Computed values

AlInSc₃N₅ [No. 160], +3% equibiaxial strain in (0001), other strain components zero by PET-OMat-S+D3(BJ) (machine-learned potential) → elastic strain energy 29.30 meV atom⁻¹, mean in-plane stress σ_∥ (positive = tensile) 13.51 GPa
Li2HCl [R-3m], +3% uniaxial strain along [1-100], other dimensions held by MACE-MPA-0 (machine-learned potential) → elastic strain energy 2.532 meV atom⁻¹, uniaxial stress (tension positive) 1.944 GPa
Ge2CO2 [I-4m2], -2% biaxial strain in the (001) plane by PBE+D3 → elastic strain energy 8.957 meV atom⁻¹, mean in-plane stress σ_∥ (positive = tensile) -5.830 GPa
SnSi3C4 [P3m1], -3% biaxial strain in the (0001) plane by GFN1-xTB (tight binding) → elastic strain energy 34.66 meV atom⁻¹, mean in-plane stress σ_∥ (positive = tensile) -16.48 GPa
NbTaLi₂O₆ [No. 148], +1% isotropic strain within the (0001) plane by PBEsol → elastic strain energy 1.311 meV atom⁻¹, mean in-plane stress σ_∥ (positive = tensile) 2.394 GPa
NiFe [R-3m], +1.5% biaxial strain in the (0001) plane, other dimensions held by PET-OMat-S (machine-learned potential) → elastic strain energy 5.738 meV atom⁻¹, mean in-plane stress σ_∥ (positive = tensile) 5.348 GPa
Ta2O5 [Cmmm], -1.2% biaxial strain in the (001) plane by PET-MAD-S 1.6 (machine-learned potential) → elastic strain energy 7.129 meV atom⁻¹, mean in-plane stress σ_∥ (positive = tensile) -7.105 GPa
Sn₈CuAu [No. 21], +1.6% strain along the [010] axis, no transverse cell relaxation by PBE → elastic strain energy 1.113 meV atom⁻¹, uniaxial stress (tension positive) 0.888 GPa
Ca6N2SbAs [Fm-3m], +2.4% biaxial strain in the (110) plane by PET-OMat-S (machine-learned potential) → elastic strain energy 10.81 meV atom⁻¹, mean in-plane stress σ_∥ (positive = tensile) 3.054 GPa
α-Ta₂C, +2.4% isotropic strain within the (0001) plane by PET-MAD-S 1.6 (machine-learned potential) → elastic strain energy 24.01 meV atom⁻¹, mean in-plane stress σ_∥ (positive = tensile) 11.52 GPa
VBaO₂S [No. 25], uniaxial strain ε = +2.25% along [010] by MACE-MPA-0 (machine-learned potential) (remark: doubtful: it relaxed to a cell whose proportions differ from the given one's by over 8%) → elastic strain energy 3.491 meV atom⁻¹, uniaxial stress (tension positive) 2.600 GPa
RuVO₄ [No. 65], +2% isotropic strain within the (001) plane by CHGNet 0.3.0 (machine-learned potential) (remark: doubtful: it relaxed to a cell whose proportions differ from the given one's by over 8%) → elastic strain energy 3.506 meV atom⁻¹, mean in-plane stress σ_∥ (positive = tensile) 2.064 GPa
Ga3Al2InN3P3 [P31m], +3% biaxial strain in the (11-20) plane by LDA → elastic strain energy 17.66 meV atom⁻¹, mean in-plane stress σ_∥ (positive = tensile) 6.223 GPa
ordered Na₀.₂₅Li₁.₇₅O [No. 8], +0.5% isotropic strain within the (010) plane by SevenNet-l3i5+D3(BJ) (machine-learned potential) → elastic strain energy 0.199 meV atom⁻¹, mean in-plane stress σ_∥ (positive = tensile) 0.730 GPa
2H-InCuO₂, uniaxial strain ε = +2% along [0001] by AM05 → elastic strain energy 3.787 meV atom⁻¹
ordered Zr₀.₅Ti₀.₅Ge [No. 38], -1% isotropic strain within the (001) plane by PET-MAD-S 1.6 (machine-learned potential) → elastic strain energy 2.786 meV atom⁻¹, mean in-plane stress σ_∥ (positive = tensile) -2.576 GPa
ordered Sn₀.₅Si₀.₅O₂ [No. 65], uniaxial strain ε = -1% along [100] by r2SCAN → elastic strain energy 1.473 meV atom⁻¹, uniaxial stress (tension positive) -4.466 GPa
SnSb2O6 [R3], +0.5% uniaxial strain along [11-20] by LDA → elastic strain energy 0.035 meV atom⁻¹, uniaxial stress (tension positive) 0.139 GPa
AlTlSb₂ [No. 115], applied [100]–[001] shear of +1.5% by LDA → elastic strain energy 0.622 meV atom⁻¹, shearing stress (τ) 0.412 GPa
PaNa₃F₈ [No. 139], uniaxial strain ε = +2.4% along [001] by PBEsol → elastic strain energy 1.930 meV atom⁻¹, uniaxial stress (tension positive) 1.909 GPa
ordered Si₀.₅Ge₀.₂₅Sn₀.₂₅ [No. 25], -0.8% isotropic strain within the (001) plane by PBEsol → elastic strain energy 1.198 meV atom⁻¹, mean in-plane stress σ_∥ (positive = tensile) -0.984 GPa
AlGa₃PSb₃ [No. 8], applied [100]–[010] shear of +1.2% by PET-OMat-S (machine-learned potential) → elastic strain energy 0.291 meV atom⁻¹, shearing stress (τ) 0.286 GPa
ScGaAl2P4 [P4/mmm], +2% biaxial strain in the (001) plane by MACE-MPA-0 (machine-learned potential) → elastic strain energy 8.553 meV atom⁻¹, mean in-plane stress σ_∥ (positive = tensile) 3.740 GPa
SnSiGeAs₄ [No. 3], -1.5% isotropic strain within the (001) plane by SevenNet-l3i5+D3(BJ) (machine-learned potential) → elastic strain energy 2.468 meV atom⁻¹, mean in-plane stress σ_∥ (positive = tensile) -1.106 GPa